At the PBE+U level, EuAg2Sn3Sb [Pnma] shows a magnetization M of 1.01 μB/atom. At the optB88-vdW level, SnMoS4 [Cm] shows a volume of 21.5 Å³ per atom. According to DFT-PBEsol, YAlN2 [C2/m] has an E_form of -1.29 eV atom⁻¹. According to DFT-r2SCAN, SrW6O18 [P6/mmm] has an electronic density of states near the Fermi level (within about 0.4 eV) of 0.168 states/eV per atom. At the GW (G₀W₀@PBE) level, polar orthorhombic HfO2 [Pca21] shows a computed band gap of 5.94 eV. Measurements on HfO2 (amorphous) find a band gap of 5.7 eV (electron energy loss spectroscopy). At the DFT-PBEsol level, Mg8S7Se [P3m1] (-1% uniaxial strain along [0001]) shows an electron effective mass m* of 0.25 m_e. According to Stillinger-Weber (force field), Zn2SeTe [P3m1] has a frequency of the lowest Γ-point optical mode (negative values denote imaginary frequencies) of 32.58 cm-1. According to DFT-PBEsol, Zr2GeSiTe8 [Pmmm] has an E_form of -0.22 eV atom⁻¹. According to DFT (LDA), MgCdGa4O8 [F-43m] has a polycrystalline Poisson's ratio ν (Hill average) of 0.338, an aggregate compressional wave velocity V_P of 6.759 km s⁻¹, a polycrystalline transverse sound velocity of 3.344 km s⁻¹ and a Θ_D (elastic) of 505.1 K. At the SevenNet-0 (machine-learned potential) level, Rb2Sn2O5 [P4/mmm] (-2.4% uniaxial strain along [100]) shows an energy difference ΔE with respect to the unstrained lattice of 1.834 meV per atom and a stress along the uniaxial loading direction (positive for tension) of -1.446 GPa. According to DFT (LDA), γ-CuTi-type ZrAg has an electronic density of states near the Fermi level (within about 0.2 eV) of 0.550 states/eV per atom and a ⟨v_F⟩ of 4.871 10⁵ m/s. At the AM05 level, PdCu5Sn2 [Pm] (-1% uniaxial strain along [100]) shows an electronic density of states near the Fermi level (within about 0.2 eV) of 0.313 states/eV per atom. According to DFT-PBEsol, Cs2NiO2 [I4/mmm] has an E_form of -1.15 eV atom⁻¹. At the HSE06+D3(BJ) level, HfZrO4 [P-4m2] (+2.4% biaxial strain in the (001) plane) shows a computed band gap of 5.50 eV. According to DFT (LDA), 6H-SiC has a computed band gap of 1.97 eV. Experimentally, it has a band gap of 2.86 eV (6H, 300 K). At the DFT-PBE level, FeCo6Pt7 [P4/mmm] (at 5 GPa) shows an electronic density of states near the Fermi level (within about 0.4 eV) of 1.114 states/eV per atom, a spin polarization near the Fermi level of -57.49 % and a highest spin magnetic moment among all atomic sites of 2.944 μB. According to PBE+U, CsLaMnO4 [P4/nmm] has a computed E_g sampled on the k-grid (possibly larger than the full-zone gap, set to 0 when less than 0.1 eV) of 0.00 eV. At the PBEsol+D3(BJ) level, AgAlSSe [Cc] (+1.5% biaxial strain in the (010) plane, other dimensions held) shows a hole eff. mass (directional harmonic avg.) of 0.494 m_e. According to DFT-PBE, Li2Cu2MoS4 [I-42m] has a theoretical density of 3.606 g/cm^3, a mean distance to the closest neighbouring atom of 2.354 angstrom, a length of lattice vector a of 5.688 angstrom, a lattice constant c of 10.40 angstrom and a mean bond length between the Mo site and its 4 nearest neighbours of 2.325 angstrom. At the RPBE level, Fe6CuSn4 [R-3m] (at 20 GPa) shows a magnetization M of 1.05 μB/atom. According to PET-OMat-S (machine-learned potential), FeMn3PtNi3 [P-4m2] has an E_form of -0.08 eV atom⁻¹. According to revPBE, L12 Pd3Fe [Pm-3m] has a volume of 15.0 Å³ per atom. At the PET-OMat-S (machine-learned potential) level, Mg7HgSe6Te2 [Amm2] shows a volume of 29.2 Å³ per atom. According to PBE0@PBE, Ge3N4 [I-43d] (+0.75% biaxial strain in the (111) plane) has a computed band gap of 3.87 eV. According to PET-OMAD-S (machine-learned potential), AuCu3Sb4 [P2/m] has an E_form of -0.01 eV atom⁻¹. At the HSEsol level, a two-dimensional crystal of NdLaBr4 (remark: doubtful: this k-mesh is coarse for a metal) shows an E_vac − E_F of 3.76 eV. According to DFT-PBEsol, a two-dimensional crystal of InSbSeTe2 (remark: doubtful) has a valence band maximum below the vacuum level of 4.81 eV. According to DFT-PBEsol, Fe3Co2O5 [R-3m] (-0.5% uniaxial strain along [0001]) (remark: doubtful) has an electronic density of states near the Fermi level (within about 0.2 eV) of 0.847 states/eV per atom and a spin polarization near the Fermi level of -86.46 %. According to AM05, Mg2HfSiO6 [Cc] (remark: doubtful: it includes the strain energy of another functional's geometry) has an E_form of -2.92 eV atom⁻¹. At the DFT-PBEsol level, Li2H2SeO5 [P21] (-0.8% uniaxial strain along [001]) shows an electron effective mass m* of 0.75 m_e. According to HSEsol, HfZr2SiO8 [Pmm2] (on the lattice of HfZr2TiO8) has a computed smallest valence-to-conduction band gap at the same k-point of 2.626 eV. At the DFT-PBEsol level, MgV2O6 [C2/m] shows a computed band gap of 2.48 eV.